First-principles data

PbSi3C3Sn (space group P3m1) / PET-OMAD-S (machine-learned potential) / volume: 15.7 Å3/atom
Bi2LiNaO6 (space group R3) / MACE-MPA-0 (machine-learned potential) (remark: without LO-TO splitting) / highest Γ-point phonon frequency: 635 cm^-1
ordered Si0.5Ge0.5 (space group Ama2) / HSE06@PBE / theoretical electronic band gap: 1.01 eV; vs measured: Si0.5Ge0.5 (alloy, amorphous): optical gap 1.43 eV (film, hydrogenated a-Si,Ge:H, about 50 at.% Ge, magnetron sputtered, Tauc plot)
Ti2CrMoAl12 (space group P4/mmm), +2.25% uniaxial strain along [100] / PBEsol / DOS near E_F (about ±0.4 eV): 0.425 states/eV per atom / DOS spin polarization near E_F: 1.38 % / largest on-site spin moment: 1.738 Bohr magnetons / energy difference ΔE with respect to the unstrained lattice: 3.459 meV per atom / uniaxial tensile stress (negative in compression): 3.400 GPa
AuPS4 (space group I-4) / PBE / K_0: 23 GPa
MgGaAlSe4 (space group R3m) / MACE-MPA-0 (machine-learned potential) / formation enthalpy: -0.77 eV atom⁻¹
Ta4HfC5 (space group Immm) / MACE-MPA-0 (machine-learned potential) / K_0: 362 GPa
NiPtFe6 (space group P4/mmm) / EAM (force field) (remark: doubtful: it relaxed to a cell whose proportions differ from the given one's by over 8%) / stiffness matrix element C44: 124.1 GPa
willemite-II Si3N4 (space group I-43d) / revPBE+D3(BJ) (remark: doubtful: it includes the strain energy of another functional's geometry) / E − E(P31c): 50.91 meV per atom
AsPN2Cl4 (space group Cm) / PBE+D3(BJ) / distance from arsenic to the closest atom in its first coordination shell: 1.744 angstrom / longest As–neighbour distance in the first coordination sphere: 1.753 angstrom
Li6SbBi (space group R-3m), +1% biaxial strain in (0001), no Poisson relaxation / SCAN / average electron effective mass: 0.33 m₀
IrRhO4 (space group Cmmm), +2% biaxial strain parallel to (100) / PBE / cell parameter a: 6.330 angstrom / cell parameter along the b axis: 6.574 angstrom / unit-cell edge length c: 3.215 angstrom / theoretical density: 8.916 g/cc / mean nearest-neighbour distance: 1.985 angstrom / distance from iridium to the closest atom in its first coordination shell: 1.943 angstrom